Computed values

Compound	Symmetry	Case	Functional	Remark	Result
MgO	Fm-3m	Ti on Mg's site next to a vacancy of Mg, charge +2, spin 1, about C2v symmetry, nucleus: O with 6 Mg at 2.08 to 2.14 Å, 2.95 Å from the atom with the most spin, mean of 4 alike	r2SCAN on HSE06 geometries	HSE06, which gave the structure, may spread the hole too far; in a test radical the isotropic part was over 25% off the all-electron value	isotropic ¹⁷O hyperfine coupling a -1.89 MHz; axial ¹⁷O hyperfine coupling b (A∥ = a + 2b) -2.96 MHz
cubic yttrium oxide	-	Hf dopant on an Y site neighboring a H interstitial defect, charge +1, spin 1/2, on the Y site with 6 O at a mean 2.28 Å, about C1 symmetry, nucleus: O with 4 Y at 2.26 to 2.33 Å and 1 H at 2.48 Å, 2.48 Å from the atom with the most spin	PBEsol on HSE06 geometries	this charge is never the stable one	isotropic ¹⁷O hyperfine coupling a -10.4 MHz; axial ¹⁷O hyperfine coupling b (A∥ = a + 2b) -10.0 MHz; quadrupole coupling eQVzz/h of ¹⁷O -1.16 MHz; net spin on the atom (in its Voronoi cell) 0.063 electrons
monoclinic zirconia	P2_1/c	Mo dopant on a Zr site, charge 0, spin 1, about C1 symmetry, nucleus: O with 1 Mo at 2.16 Å and 3 Zr at 2.16 to 2.27 Å, 2.16 Å from the atom with the most spin	HSE	-	isotropic ¹⁷O hyperfine coupling a 0.13 MHz; axial ¹⁷O hyperfine coupling b (A∥ = a + 2b) 2.04 MHz; quadrupole coupling eQVzz/h of ¹⁷O -1.95 MHz; field-gradient asymmetry η 0.44; net spin on the atom (in its Voronoi cell) 0.046 electrons; net p spin on the atom (in its PAW sphere) 0.013 electrons
α-alumina	R-3c	Y dopant on an Al site neighboring an Y dopant on an Al site, charge -1, spin 1/2, about C1 symmetry, nucleus: O with 2 Al at 1.79 to 1.94 Å and 2 Y at 2.08 to 2.18 Å, 2.08 Å from the atom with the most spin	r2SCAN on HSE06 geometries	in a test radical the isotropic part was over 25% off the all-electron value	isotropic ¹⁷O hyperfine coupling a -3.99 MHz; axial ¹⁷O hyperfine coupling b (A∥ = a + 2b) -3.91 MHz
ferroelectric orthorhombic hafnium oxide	-	Al dopant on a Hf site neighboring a H interstitial defect, charge +1, spin 1/2, about C1 symmetry, nucleus: O with 1 H at 0.98 Å, 1 Al at 1.94 Å and 2 Hf at 2.37 to 2.57 Å, 2.73 Å from the atom with the most spin	PBEsol on HSE06 geometries	a lower, rearranged state exists; the electron may be partly the host's own	isotropic ¹⁷O hyperfine coupling a -4.66 MHz; axial ¹⁷O hyperfine coupling b (A∥ = a + 2b) -4.96 MHz; quadrupole coupling eQVzz/h of ¹⁷O -4.30 MHz; net spin on the atom (in its Voronoi cell) 0.027 electrons
HfSiO4	I41/amd	P on Si's site next to a vacancy of O, charge 0, spin 1/2, about Cs symmetry, nucleus: O with 1 Si at 1.63 Å and 2 Hf at 2.13 to 2.26 Å, 5.68 Å from the atom with the most spin	DD-PBE0 on HSE06 geometries	this charge is never the stable one	isotropic ¹⁷O hyperfine coupling a -19.3 MHz; axial ¹⁷O hyperfine coupling b (A∥ = a + 2b) -0.91 MHz; quadrupole coupling eQVzz/h of ¹⁷O -3.03 MHz; net spin on the atom (in its Voronoi cell) 0.010 electrons
monoclinic gallium oxide	-	Ag dopant on a Ga site, charge 0, spin 1, on the Ga site with 6 O at a mean 2.00 Å, about Cs symmetry, nucleus: O with 3 Ga at 1.87 to 2.08 Å and 1 Ag at 2.12 Å, 2.12 Å from the atom with the most spin	HSE	-	isotropic ¹⁷O hyperfine coupling a -31.2 MHz; axial ¹⁷O hyperfine coupling b (A∥ = a + 2b) -16.3 MHz; quadrupole coupling eQVzz/h of ¹⁷O 2.06 MHz; field-gradient asymmetry η 0.74; net spin on the atom (in its Voronoi cell) 0.185 electrons; net s spin on the atom (in its PAW sphere) 0.009 electrons
hexagonal lanthanum oxide	P-3m1	Ge dopant on a La site neighboring a La-site vacancy, charge -1, spin 1/2, about C1 symmetry, nucleus: O with 5 La at 2.59 to 2.88 Å and 3 O at 2.66 to 2.97 Å, with the most spin	DD-PBE0 on HSE06 geometries	this charge is never the stable one	isotropic ¹⁷O hyperfine coupling a -43.6 MHz; axial ¹⁷O hyperfine coupling b (A∥ = a + 2b) -122 MHz; quadrupole coupling eQVzz/h of ¹⁷O -14.7 MHz; net spin on the atom (in its Voronoi cell) 0.834 electrons
tetragonal strontium titanate	I4/mcm	Ir dopant on a Ti site, charge +2, spin 3/2, about C1 symmetry, nucleus: O with 1 Ir at 1.89 Å, 1 Ti at 2.13 Å and 2 Sr at 2.72 to 2.76 Å, 1.89 Å from the atom with the most spin	HSE	some of the distortion may be the host's own	isotropic ¹⁷O hyperfine coupling a -5.89 MHz; axial ¹⁷O hyperfine coupling b (A∥ = a + 2b) 6.69 MHz; quadrupole coupling eQVzz/h of ¹⁷O -5.15 MHz; field-gradient asymmetry η 0.05; net spin on the atom (in its Voronoi cell) 0.233 electrons; net s spin on the atom (in its PAW sphere) 0.004 electrons
zirconium silicate (ZrSiO4)	I4_1/amd	F dopant on an O site neighboring a La dopant on a Zr site, charge +1, spin 1/2, about C1 symmetry, nucleus: O with 1 Si at 1.65 Å and 1 Zr at 2.11 Å, with the most spin	DD-PBE0 on HSE06 geometries	the defect's images may have set the spin's place	isotropic ¹⁷O hyperfine coupling a -58.5 MHz; axial ¹⁷O hyperfine coupling b (A∥ = a + 2b) -90.7 MHz; quadrupole coupling eQVzz/h of ¹⁷O -9.25 MHz; net spin on the atom (in its Voronoi cell) 0.556 electrons
HZO (HfZrO4)	Pc	Al dopant on a Zr site neighboring an Al dopant on a Zr site, polar orthorhombic phase, Hf and Zr in alternate (001) planes, charge -1, spin 1/2, about C1 symmetry, nucleus: O with 1 Al at 1.86 Å, 1 Hf at 2.14 Å and 1 Zr at 2.29 Å, 2.85 Å from the atom with the most spin	HSE	this charge is never the stable one	isotropic ¹⁷O hyperfine coupling a -6.33 MHz; axial ¹⁷O hyperfine coupling b (A∥ = a + 2b) -5.75 MHz; quadrupole coupling eQVzz/h of ¹⁷O 2.58 MHz; field-gradient asymmetry η 0.88; net spin on the atom (in its Voronoi cell) 0.031 electrons; net s spin on the atom (in its PAW sphere) 0.001 electrons